DFT (r2SCAN) gives K2BaSb2O7 (space group No. 139) a density of states effective mass for electrons of 0.43 m_0, an effective DOS Nc (T = 300 K) of 7.2e+18 per cm³, an energy offset of the second conduction band from the first of 2.47 eV, an effective hole mass of 3.8 m_0, a hole DOS mass mdh of 4.6 m_0 and a Nv at room temperature of 2.5e+20 per cm³.

r²SCAN+rVV10 predicts that ordered WTe0.5Se1.5 (space group No. 156) has a density of states effective mass for electrons of 1.9 m_0, an effective DOS Nc (T = 300 K) of 6.4e+19 per cm³, an energy offset of the second conduction band from the first of 0.49 eV, an effective hole mass of 1.1 m_0, a hole DOS mass mdh of 1.1 m_0 and a Nv at room temperature of 2.7e+19 per cm³.

DFT (r2SCAN) gives NaHSeO4 (space group P21/c) a density of states effective mass for electrons of 0.63 m_0, an effective DOS Nc (T = 300 K) of 1.3e+19 per cm³, an energy offset of the second conduction band from the first of 1.05 eV, an effective hole mass of 13 m_0, a hole DOS mass mdh of 15 m_0 and a Nv at room temperature of 1.5e+21 per cm³.

r²SCAN+rVV10 gives TmSc2In3Se6 (space group C2/m) a density of states effective mass for electrons of 2.8 m_0, an effective DOS Nc (T = 300 K) of 1.2e+20 per cm³, an energy offset of the second conduction band from the first of 0.01 eV, an effective hole mass of 0.22 m_0, a hole DOS mass mdh of 0.26 m_0 and a Nv at room temperature of 3.4e+18 per cm³.

r²SCAN+rVV10 predicts that C14H24N6O12S2Zn (space group P-1) has a density of states effective mass for electrons of 8.5 m_0, an effective DOS Nc (T = 300 K) of 6.2e+20 per cm³, an energy offset of the second conduction band from the first of 0.02 eV, an effective hole mass of 8.8 m_0, a hole DOS mass mdh of 6.8 m_0 and a Nv at room temperature of 4.5e+20 per cm³.

r²SCAN+rVV10 predicts that CsCaBiO3 (space group No. 11) has a density of states effective mass for electrons of 1.9 m_0, an effective DOS Nc (T = 300 K) of 6.5e+19 per cm³, an energy offset of the second conduction band from the first of 0.20 eV, an effective hole mass of 1.0 m_0, a hole DOS mass mdh of 7.5 m_0 and a Nv at room temperature of 5.2e+20 per cm³.

r²SCAN+rVV10 predicts that Cd3Ga2Te6 (space group No. 5) has a density of states effective mass for electrons of 0.15 m_0, an effective DOS Nc (T = 300 K) of 1.4e+18 per cm³, an energy offset of the second conduction band from the first of 1.04 eV, an effective hole mass of 0.63 m_0, a hole DOS mass mdh of 1.3 m_0 and a Nv at room temperature of 3.7e+19 per cm³.

r²SCAN+rVV10 predicts that TlHg3As2Cl3 (space group No. 57) has a density of states effective mass for electrons of 0.55 m_0, an effective DOS Nc (T = 300 K) of 1e+19 per cm³, an energy offset of the second conduction band from the first of 0.69 eV, an effective hole mass of 0.40 m_0, a hole DOS mass mdh of 0.48 m_0 and a Nv at room temperature of 8.3e+18 per cm³.

r²SCAN+rVV10 predicts that K3LiPu2S6 (space group No. 12) has a density of states effective mass for electrons of 11 m_0, an effective DOS Nc (T = 300 K) of 9e+20 per cm³, an energy of the next same-spin conduction band above the lowest conduction band of 0.03 eV, an energy of the opposite-spin conduction band minimum above the CBM of 1.30 eV, an effective hole mass of 1.9 m_0 and a hole DOS mass mdh of 2.0 m_0.

DFT (r2SCAN) predicts that Zn2AlCr3S8 (space group No. 166) has a density of states effective mass for electrons of 0.76 m_0, an effective DOS Nc (T = 300 K) of 1.7e+19 per cm³, an energy of the next same-spin conduction band above the lowest conduction band of 0.32 eV, an effective hole mass of 2.3 m_0, a hole DOS mass mdh of 4.1 m_0 and a Nv at room temperature of 2.1e+20 per cm³.

DFT (r2SCAN) gives Na4NpS5 (space group I4/m) a density of states effective mass for electrons of 4.0 m_0, an effective DOS Nc (T = 300 K) of 2e+20 per cm³, an energy of the next same-spin conduction band above the lowest conduction band of 0.17 eV, an effective hole mass of 10 m_0, a hole DOS mass mdh of 9.9 m_0 and a Nv at room temperature of 7.8e+20 per cm³.

r²SCAN+rVV10 gives Hg3AsSe4I (space group No. 186) a density of states effective mass for electrons of 0.41 m_0, an effective DOS Nc (T = 300 K) of 6.6e+18 per cm³, an energy offset of the second conduction band from the first of 0.37 eV, an effective hole mass of 1.4 m_0, a hole DOS mass mdh of 5.6 m_0 and a Nv at room temperature of 3.3e+20 per cm³.

r²SCAN+rVV10 predicts that KOsBr6 (space group No. 15) has a density of states effective mass for electrons of 3.2 m_0, an effective DOS Nc (T = 300 K) of 1.4e+20 per cm³, an energy of the next same-spin conduction band above the lowest conduction band of 0.00 eV, an effective hole mass of 6.2 m_0, a hole DOS mass mdh of 9.5 m_0 and a Nv at room temperature of 7.4e+20 per cm³.

DFT (r2SCAN) predicts that K3VO3S (space group No. 11) has a density of states effective mass for electrons of 8.3 m_0, an effective DOS Nc (T = 300 K) of 6e+20 per cm³, an energy offset of the second conduction band from the first of 0.00 eV, an effective hole mass of 14 m_0, a hole DOS mass mdh of 12 m_0 and a Nv at room temperature of 1.1e+21 per cm³.

DFT (r2SCAN) predicts that BaNb8O14 (space group No. 55) has a density of states effective mass for electrons of 1.6 m_0, an effective DOS Nc (T = 300 K) of 5.1e+19 per cm³, an energy offset of the second conduction band from the first of 0.11 eV, an effective hole mass of 3.4 m_0, a hole DOS mass mdh of 7.6 m_0 and a Nv at room temperature of 5.3e+20 per cm³.

r²SCAN+rVV10 gives chromium(VI) fluoride (space group No. 148) a density of states effective mass for electrons of 9.0 m_0, an effective DOS Nc (T = 300 K) of 6.8e+20 per cm³, an energy offset of the second conduction band from the first of 0.06 eV, an effective hole mass of 12 m_0, a hole DOS mass mdh of 29 m_0 and a Nv at room temperature of 3.9e+21 per cm³.

r²SCAN+rVV10 gives Ba4SnTe5 (space group I4) a density of states effective mass for electrons of 0.86 m_0, an effective DOS Nc (T = 300 K) of 2e+19 per cm³, an energy offset of the second conduction band from the first of 0.33 eV, an effective hole mass of 1.8 m_0, a hole DOS mass mdh of 5.3 m_0 and a Nv at room temperature of 3e+20 per cm³.

r²SCAN+U predicts that CuCoAs2O7 (space group P1) has a density of states effective mass for electrons of 9.4 m_0, an effective DOS Nc (T = 300 K) of 7.2e+20 per cm³, an energy of the next same-spin conduction band above the lowest conduction band of 2.12 eV, an effective hole mass of 9.9 m_0, a hole DOS mass mdh of 7.2 m_0 and a Nv at room temperature of 4.9e+20 per cm³.

DFT (r2SCAN) predicts that Na4InSbO6 (space group No. 5) has a density of states effective mass for electrons of 0.36 m_0, an effective DOS Nc (T = 300 K) of 5.4e+18 per cm³, an energy offset of the second conduction band from the first of 3.78 eV, an effective hole mass of 12 m_0, a hole DOS mass mdh of 23 m_0 and a Nv at room temperature of 2.7e+21 per cm³.

r²SCAN+rVV10 gives Rb4(O2)Br3 (space group C2/c) a density of states effective mass for electrons of 16 m_0, an effective DOS Nc (T = 300 K) of 1.6e+21 per cm³, an energy of the next same-spin conduction band above the lowest conduction band of 0.00 eV, an energy of the opposite-spin conduction band minimum above the CBM of 2.07 eV, a hole DOS mass mdh of 11 m_0 and a Nv at room temperature of 9.6e+20 per cm³.

r²SCAN+rVV10 predicts that Cs3CeSb2Te6 (space group No. 12) has a density of states effective mass for electrons of 3.1 m_0, an effective DOS Nc (T = 300 K) of 1.3e+20 per cm³, an energy of the next same-spin conduction band above the lowest conduction band of 0.00 eV, a hole DOS mass mdh of 18 m_0, a Nv at room temperature of 2e+21 per cm³ and an energy offset ΔE to the next same-spin valence band of 0.69 eV.

DFT (r2SCAN) predicts that KCaCoH6 (space group F-43m) has a density of states effective mass for electrons of 1.8 m_0, an effective DOS Nc (T = 300 K) of 5.8e+19 per cm³, an energy offset of the second conduction band from the first of 2.13 eV and an energy offset between the first and second valence bands of 0.00 eV.

r²SCAN+rVV10 gives lutetium oxide bromide (space group No. 166) a density of states effective mass for electrons of 3.9 m_0, an effective DOS Nc (T = 300 K) of 2e+20 per cm³, an energy offset of the second conduction band from the first of 1.57 eV, an effective hole mass of 1.7 m_0, a hole DOS mass mdh of 3.6 m_0 and a Nv at room temperature of 1.7e+20 per cm³.

r²SCAN+U predicts that BaFe2(PO4)2 (space group No. 152) has a density of states effective mass for electrons of 0.86 m_0, an effective DOS Nc (T = 300 K) of 2e+19 per cm³, an energy of the next same-spin conduction band above the lowest conduction band of 0.05 eV, a hole DOS mass mdh of 33 m_0, a Nv at room temperature of 4.8e+21 per cm³ and an energy offset ΔE to the next same-spin valence band of 0.00 eV.